Calculated properties

compound  space group  system  method  remark  result
free-standing ZrO$_{2}$ slab (parent phase: polar orthorhombic Pca21, orientation: (100), cation layers: 8)  -  clean slab with relaxed in-plane lattice vectors, areas from the initial (as-cut) cell, polar axis along [001]  one-shot HSE06 on r2SCAN+rVV10 orbitals and geometries  not checked against measurements  polymorph energy of the bulk from which the slab was cut, measured from the monoclinic (P21/c) bulk 62.4 meV per cation
alpha-gallium nitride  -  $\mathrm{Mn_{Ga}}$, charge -1, spin 5/2, about C3v symmetry, nucleus: Ga with 4 N at 1.90 to 1.96 Å, 3.19 Å from the atom with the most spin, mean of 6 alike  DD-PBE0 on HSE06 geometries  the isotropic part lacks core polarization  Fermi contact term for ⁶⁹Ga 9.08 MHz; axial hyperfine coupling constant b of ⁶⁹Ga (with A∥ = a + 2b) 0.56 MHz
AlCl3 adsorbed on hydroxylated MgO(111), with 13.1 bridging OH per nm²  -  molecular adsorption, coverage 1.09 nm⁻²  r2SCAN+rVV10  -  shortest bond length between an Al atom of the adsorbate and an O atom of the surface 2.00 Å; shortest H···Cl hydrogen-bond distance (surface O-H donor) 2.17 Å; largest change in aluminum-chlorine bond length on adsorption 0.207 Å
pristine W(110)  -  reaction [C5H14NSi]* + Ru(EtCp)2 → EtCp* + [C5H14NSi]Ru(EtCp)* (Ru(EtCp)2 = bis(ethylcyclopentadienyl)ruthenium) at a full inhibitor layer of (dimethylamino)trimethylsilane (bound by SiMe3(NMe2) → SiC5H14N* + ½ H2; 2.0 per nm²), supercell area of 1.48 nm²  rev-vdW-DF2//r2SCAN+rVV10  not checked against measurements; from a constrained structure, not a true saddle  E$_{TS}$ relative to the separated reactants 4.78 eV; ΔE‡ (from the adsorbed state) 5.36 eV
HfO2  Pca21  vacancy of Hf next to a vacancy of O, charge -1, spin 1/2, on the O site with 3 Hf at a mean 2.10 Å, about C1 symmetry, nucleus: Hf with 7 O at 2.08 to 2.23 Å, 2.08 Å from the atom with the most spin  r2SCAN on HSE06 geometries  this charge is never the stable one; the electron may be partly the host's own; the isotropic part lacks core polarization  isotropic hyperfine coupling constant of ¹⁷⁷Hf -17.1 MHz; axial hyperfine constant b of hafnium-177 with A∥ = a + 2b -0.81 MHz
trigonal tantalum hemicarbide  No. 164  Ni diffusion by exchange with a vacancy, substituting for Ta, as a complex with a vacant Ta site  HSE06 on r2SCAN geometries  not checked against measurements; a hybrid on so coarse a k-mesh is unreliable in a metal; activation energies built on it missed their lab check  migration barrier within the (001) plane 3.53 eV
a-SiO$_{2}$ (1 OH per 6 Si, Si$_{36}$O$_{75}$H$_{6}$ supercell)  -  reaction Si-O + H2 → Si-H + H-O of one molecule with one Si-O bond, one site chosen for a low-lying TS, d(Si–O) = 1.64 Å, ∠Si–O–Si = 120°, 4 O on the attacked Si, 2 Si on the leaving O  r2SCAN+rVV10  this method missed its lab check on reaction energies; the glass is a bond-switching model  reaction free energy (25 °C, 1 bar of each gas) 1.29 eV; reaction free energy (400 °C, 1 bar of each gas) 1.73 eV; reaction free energy (900 °C, 1 bar of each gas) 2.33 eV
isolated neutral Os–Bi atom pair  -  lowest electronic state found, relative to the separated-atom limit  scalar-relativistic PBE0  not checked against measurements  interatomic potential at 0.45 Å 8206.5 eV; interatomic potential at 0.5 Å 5699.3 eV; interatomic potential at 0.6 Å 2978.3 eV; interatomic potential at 0.7 Å 1674.4 eV; interatomic potential at 0.8 Å 983.4 eV; interatomic potential at 0.9 Å 598.7 eV